Simulation summary

WC gives GaTe [Pm-3m, cubic] an average v_F of 8.581 10⁵ m/s.